DFT results

We ran HSE06 on r²SCAN geometries on aluminum(III) oxide (R-3c) (corundum-type structure, in shear on (01-12) along [01-1-1], other stresses relaxed) (remark: on a coarse k-mesh that may miss the band edges) and found that its band gap (at r2SCAN's highest stress) is 5.76 eV. We ran PBEsol on HSE06 geometries on a titanium–oxygen divacancy (V_Ti–V_O) in tetragonal strontium titanium trioxide (I4/mcm) (charge -1, spin 1/2, on the O site with 4 Sr and 2 Ti at a mean 2.49 Å, about C1 symmetry, nucleus: O with 1 Ti at 2.00 Å and 4 Sr at 2.49 to 3.06 Å, with the most spin) (remark: this charge is never the stable one; some of the distortion may be the host's own) and found that its isotropic ¹⁷O hyperfine coupling a is -20.1 MHz, its axial ¹⁷O hyperfine coupling b (A∥ = a + 2b) is -89.0 MHz, its quadrupole coupling eQVzz/h of ¹⁷O is -9.96 MHz and its net spin on the atom (in its Voronoi cell) is 0.607 electrons. We ran ωB97M-V//ωB97X-D3(BJ) on gaseous Sb(vinyl) (name: vinylantimony) (remark: not checked against measurements) and found that its vertical ionization energy is 7.83 eV, its adiabatic ionization energy is 7.79 eV, its vertical electron affinity is 1.11 eV, its adiabatic electron affinity is 1.17 eV and its anion vertical detachment energy is 1.17 eV. We ran LAK on r²SCAN geometries on InGaZnO₄:Ge (R3m, 25% substitution on the Ga site, [Ge] = 3.1×10²¹ cm⁻³) (crystal with Ga and Zn in separate layers, periodic array of neutral dopants, at the undoped r2SCAN lattice, no spin-orbit coupling) (remark: the same calculation in HSE06 missed its lab check) and found that its calculated change in the band gap (undoped host with as many electrons in jellium) is 0.034 eV, its rise of the absorption edge (undoped host with as many electrons in jellium) is 2.003 eV, its optical effective mass (undoped host with as many electrons in jellium) is 0.644 m_e and its unscreened plasma energy (undoped host with as many electrons in jellium) is 2.56 eV. When a freestanding ZrO₂ membrane with (011) faces and 8 cation layers, derived from the monoclinic P21/c polymorph (with 5 H2O taken up on each face per 38 Å² cell) is calculated with LDA on r²SCAN+rVV10 geometries (remark: not checked against measurements), the energy relative to the bulk monoclinic (P21/c) phase and free H2O at 0 K is -435.4 meV per cation. When a Cp adlayer on silicon-terminated CoSi₂(111) (1.49 nm² cell) is calculated with rev-vdW-DF2, the work function (0.7 per nm²) is 4.62 eV, the mean Bader charge per adsorbate (0.7 per nm²) is -0.67 e, the work function (1.3 per nm²) is 4.28 eV, the mean Bader charge per adsorbate (1.3 per nm²) is -0.72 e, the work function (2.0 per nm²) is 4.05 eV and the mean Bader charge per adsorbate (2.0 per nm²) is -0.77 e. When the gas-phase dissociative ionization e⁻ + HiPr-amd → CH3CHNC(CH3)NHCH(CH3)2 + CH3⁺ + 2 e⁻ (parent molecule: N,N'-diisopropylacetamidine) is calculated with B2GP-PLYP-D3(BJ)//ωB97X-D3(BJ) (remark: this method's mean absolute error is over its lab check's limit), the thermochemical threshold energy at 0 K is 12.91 eV. When an O atom (bonded to 4 In; 3.49 Å from the defect) at interstitial H (charge -1; as H on metal; nearest metals In at 1.8 Å, In at 2.0 Å, In at 2.9 Å, In at 3.0 Å and Ga at 3.0 Å) in amorphous oxide with a metal composition of In:Ga:Zn = 4:1:1 is calculated with r2SCAN (remark: such values missed their lab check; a learned potential made the glass; usually not the lowest form at this charge), the quadrupole coupling C_Q of ¹⁷O is -2.74 MHz and the field-gradient asymmetry η is 0.48. We ran r2SCAN on a periodically ordered alloy containing 1 Bi_Si per 16 Si lattice sites in elemental silicon (Fd-3m) (neutral Si15Bi cell of symmetry F-43m, in shear on (111) along [11-2], other stresses relaxed) and found that its true shear stress (at 42% shear strain) is 7.65 GPa, its true shear stress (at 44% shear strain) is 7.75 GPa, its true shear stress (at 45.5% shear strain) is 7.71 GPa, its true shear stress (at 46.4% shear strain) is 7.60 GPa, its true shear stress (at 47.2% shear strain) is 7.35 GPa and its true shear stress (at 49% shear strain) is 6.97 GPa. When Ru (P63/mmc) (in tension along [10-10], other stresses relaxed) is calculated with PBEsol (remark: not checked against measurements), the engineering tensile strain at the peak stress is 16.2 %. We ran r2SCAN on an O atom (bonded to 1 In, 1 Ga and 2 Zn at 1.91 to 2.47 Å) in amorphous oxide with a metal composition of In:Ga:Zn = 3:1:1 (defect-free, quenched sample 1) (remark: such values missed their lab check; a learned potential made the glass) and found that its quadrupole coupling C_Q of ¹⁷O is -3.46 MHz and its field-gradient asymmetry η is 0.12. When a fully strained (unrelaxed in-plane) epitaxial Cu layer on Ni(111) is calculated with r²SCAN+rVV10, the biaxial misfit strain (positive if stretched) (against its own fcc (111)) is -2.7 %. When CH3I adsorbed on Co/Si-terminated CoSi(100) is calculated with optB88-vdW//rev-vdW-DF2 (remark: the same calculation in rev-vdW-DF2 missed its lab check on binding energies), the harmonic free energy of adsorption at 10 Pa (200 °C) is 0.09 eV, the harmonic free energy of adsorption at 10 Pa (300 °C) is 0.31 eV and the harmonic free energy of adsorption at 10 Pa (400 °C) is 0.53 eV. When Be on C's site in C (Fd-3m) (with the pure elements as reservoirs) is calculated with r²SCAN with HSE06 band edges (remark: an unsure finite-size correction; not checked against measurements), the formation energy with Fermi level in mid gap is 3.69 eV and the most stable charge with Fermi level in mid gap is -2 e. We ran HSE06 on r²SCAN geometries on an O atom (bonded to 1 In and 2 Ga at 1.81 to 2.15 Å) in amorphous InGaO_x (In/Ga = 1/1) (defect-free, quenched sample 4) (remark: such values missed their lab check; a learned potential made the glass) and found that its quadrupole coupling C_Q of ¹⁷O is 4.16 MHz. We ran HISS on a regular As-As bond near the Al₂O₃/As-terminated In₀.₅Ga₀.₅As(001) interface (1.2 Å into the In0.5Ga0.5As from interface 2, the lower As-terminated (001) face of In0.5Ga0.5As against Al2O3, total charge 0, reaction: As-As + H2O → As-OH + H-As) (remark: one path at one site in one model; an end point may not be fully relaxed; the end is hardly a minimum; the path dips below its start; not checked against measurements) and found that its reaction energy (final less initial state) is 0.67 eV.